{"formula": "MnO2", "sg": "I4/m", "xc": "r2SCAN+U", "number of electrons in occupied 3d states per Mn atom": 4.8, "normalized first moment of the occupied Mn 3d projected density of states about the VBM [eV]": -4.03, "number of electrons in occupied 2p states per O atom": 4.9, "normalized first moment of the occupied O 2p projected density of states about the VBM [eV]": -3.09}
{"formula": "YHfZn4", "sg": "Pmmm", "xc": "r²SCAN", "average partial charge on yttrium by Bader partitioning [e]": 1.57, "average partial charge on hafnium by Bader partitioning [e]": 1.37, "average partial charge on zinc by Bader partitioning [e]": -0.74}
{"formula": "Ba2SbO2SBr", "sg": "P21/m", "xc": "r2SCAN+rVV10", "average Bader volume of Ba [Å^3]": 26.3, "average Bader volume of Sb [Å^3]": 22.3, "average Bader volume of O [Å^3]": 15.8, "average Bader volume of S [Å^3]": 33.3, "average Bader volume of Br [Å^3]": 39.7}
{"formula": "Ti2CrGe6", "sg": "C222", "xc": "r²SCAN", "net spin moment [μ_B/atom]": 0.00}
{"formula": "Sr2Pd3CuSn4", "sg": "P-4m2", "xc": "r²SCAN", "average Bader volume of Sr [Å^3]": 19.6, "average Bader volume of Pd [Å^3]": 24.4, "average Bader volume of Cu [Å^3]": 18.2, "average Bader volume of Sn [Å^3]": 24.9}
{"formula": "BaNi2Sn2", "sg": "C2/m", "xc": "r²SCAN", "plasma energy [eV]": 3.89, "RMS Fermi velocity [×10⁵ m/s]": 5.15, "figure of merit ρ0λ [×10⁻¹⁶ Ω m²]": 17.6, "minimum plasma frequency [eV]": 3.30, "largest intraband plasma frequency [eV]": 4.68, "best-axis ρλ [×10⁻¹⁶ Ω m²]": 11.7}
{"formula": "ZnGa4Bi", "sg": "C2/m", "xc": "r²SCAN", "imaginary part of the interband dielectric function at 0.5 eV": 69, "imaginary part of the interband dielectric function at 0.75 eV": 61, "imaginary part of the interband dielectric function at 1 eV": 63, "imaginary part of the interband dielectric function at 1.25 eV": 58, "imaginary part of the interband dielectric function at 1.5 eV": 51, "imaginary part of the interband dielectric function at 2 eV": 45}
{"formula": "TbAu2In", "sg": "Fm-3m", "xc": "r²SCAN", "abs. cross section per particle volume (small sphere in water, 400–700 nm) [μm²/μm³]": 29, "abs. cross section per particle volume (small sphere in water, 700–1350 nm) [μm²/μm³]": 2.9}
{"formula": "Sc6Ru5Pt", "sg": "Cmmm", "xc": "r²SCAN", "C44 [GPa]": 52.8, "C55 [GPa]": 53.4, "C66 [GPa]": 88.9}
{"formula": "Mg4Au2Zn", "sg": "R-3m", "xc": "r²SCAN", "reflectance at 450 nm [%]": 81, "reflectance at 550 nm [%]": 78, "reflectance at 633 nm [%]": 70, "reflectance at 650 nm [%]": 70}
{"formula": "NaF2", "sg": "Immm", "xc": "HSE06", "computed energy gap [eV]": 3.97}
{"formula": "LiCuRuF6", "sg": "Pc", "xc": "r²SCAN", "volume magnetization μ0M [T]": 0.23}
{"formula": "NiFe3V2(PO4)6", "sg": "P1", "xc": "r2SCAN+U", "principal EFG component Vzz at the Ni site [×10²¹ V/m²]": 0.72, "electric field gradient asymmetry η at the nickel nucleus": 0.55, "Ni quadrupolar coupling magnitude [MHz]": 2.84, "highest-frequency Ni NQR line [MHz]": 1.49}
{"formula": "Ni8ZnGe2", "sg": "Immm", "xc": "r²SCAN", "average partial charge on nickel by Bader partitioning [e]": -0.07, "average partial charge on zinc by Bader partitioning [e]": 0.28, "average partial charge on germanium by Bader partitioning [e]": 0.14}
{"formula": "La2EuRhPt2Pb3", "sg": "Amm2", "xc": "r²SCAN", "total DOS at the Fermi energy calculated with SOC [per eV per atom]": 0.79}
{"formula": "NH6PO4", "sg": "I-42d", "xc": "r²SCAN", "E above hull [meV/atom]": 6, "cohesive energy [eV per atom]": 4.06, "crystallographic density Dx [g/cc]": 1.84, "expt.": "density = 1.8 g/cm³ (tetragonal, single crystal, 293 K)"}
{"formula": "HfZrCuSi4", "sg": "Cmcm", "xc": "r²SCAN", "shear modulus [GPa]": 100, "elastic modulus [GPa]": 241, "Poisson's ratio (μ)": 0.21, "crystallographic density Dx [g/cc]": 6.71, "B [GPa]": 135, "elastic anisotropy index Aᵁ": 0.38}
{"formula": "CsCl-type LaAs", "xc": "HSE06", "computed energy gap [eV]": 0.00}
{"formula": "(VO)2(SeO3)2·5H2O", "sg": "C2/c", "xc": "r2SCAN+U+rVV10", "shear modulus [GPa]": 17.1, "elastic modulus [GPa]": 44.5, "Poisson's ratio (μ)": 0.31, "crystallographic density Dx [g/cc]": 2.95, "B [GPa]": 36.5, "elastic anisotropy index Aᵁ": 0.96}
{"formula": "La2RuPd", "sg": "P4/mmm", "xc": "r²SCAN", "ε1 at 633 nm": 3.4, "imaginary relative permittivity (2nk) at 633 nm": 24}
{"formula": "Zr2TiInN", "sg": "P4/mmm", "xc": "r²SCAN", "number of electrons in occupied 5p states per In atom": 2.5, "normalized first moment of the occupied In 5p projected density of states about EF [eV]": -2.65, "number of electrons in occupied 2p states per N atom": 4.1, "normalized first moment of the occupied N 2p projected density of states about EF [eV]": -5.21}
{"formula": "Eu3Ge2As4", "sg": "P21/c", "xc": "r2SCAN+rVV10", "average partial charge on europium by Bader partitioning [e]": 1.40, "average partial charge on germanium by Bader partitioning [e]": 0.32, "average partial charge on arsenic by Bader partitioning [e]": -1.20}
{"formula": "C12H12N2Te2", "sg": "P-1", "xc": "r2SCAN+rVV10", "number of electrons in occupied 5s states per Te atom": 1.8, "normalized first moment of the occupied Te 5s projected density of states about the VBM [eV]": -10.79, "number of electrons in occupied 5p states per Te atom": 3.8, "normalized first moment of the occupied Te 5p projected density of states about the VBM [eV]": -2.46}
{"formula": "Cu3Ir3S8", "sg": "R-3m", "xc": "r²SCAN", "unscreened free-electron (Drude) plasma energy [eV]": 1.39, "lowest principal unscreened plasma frequency [eV]": 1.33, "energy of the lowest plasmon mode [eV]": 21.82, "fraction of incident sunlight absorbed by an opaque specimen [%]": 62, "fraction of daylight transmitted by a 10-nm-thick film [%]": 49, "bandwidth of hyperbolic dispersion [eV]": 0.00}
{"formula": "EuCoTeO6", "sg": "P-31c", "xc": "HSE06", "computed smallest direct gap [eV]": 2.77}
{"formula": "K3Li2F6", "sg": "Fmmm", "xc": "r²SCAN", "spin polarization of the current [%]": -100}
{"formula": "C7H10S2", "sg": "Fdd2", "xc": "r2SCAN+rVV10", "number of electrons in occupied 2p states per C atom": 3.1, "number of electrons in occupied 1s states per H atom": 0.7, "normalized first moment of the occupied H 1s projected density of states about the VBM [eV]": -5.95, "number of electrons in occupied 3p states per S atom": 4.2, "normalized first moment of the occupied S 3p projected density of states about the VBM [eV]": -2.58}
{"formula": "NbV2Al", "sg": "P4/mmm", "xc": "r²SCAN", "unscreened free-electron (Drude) plasma energy [eV]": 2.75, "lowest principal unscreened plasma frequency [eV]": 2.55, "energy of the lowest plasmon mode [eV]": 18.69, "fraction of incident sunlight absorbed by an opaque specimen [%]": 44, "fraction of daylight transmitted by a 10-nm-thick film [%]": 16, "bandwidth of hyperbolic dispersion [eV]": 0.00}
{"formula": "LaY5P6", "sg": "C2/m", "xc": "r²SCAN", "remark": "metallic, and in good metals electrons carry most of the heat", "bulk/shear modulus ratio": 1.45, "longitudinal sound velocity [km/s]": 6.10, "speed of sound (transverse waves) [km/s]": 3.66, "Debye velocity [km/s]": 4.05, "Debye temperature [K]": 419, "minimal lattice thermal conductivity (k_min) [W/mK]": 0.90}
{"formula": "Hf6NiSn2", "sg": "P-62m", "xc": "r²SCAN", "unscreened free-electron (Drude) plasma energy [eV]": 4.12, "lowest principal unscreened plasma frequency [eV]": 1.94, "energy of the lowest plasmon mode [eV]": 16.92, "fraction of incident sunlight absorbed by an opaque specimen [%]": 45, "fraction of daylight transmitted by a 10-nm-thick film [%]": 26, "bandwidth of hyperbolic dispersion [eV]": 0.00}
{"formula": "BiIn2SbTe4", "sg": "P2/m", "xc": "HSE06", "computed band-gap energy (incl. SOC) [eV]": 0.00}
{"formula": "SbS2", "sg": "P21", "xc": "HSE06", "computed smallest direct gap [eV]": 1.82, "computed band-gap energy (incl. SOC) [eV]": 1.67, "computed smallest direct gap including spin–orbit coupling (SOC) [eV]": 1.70}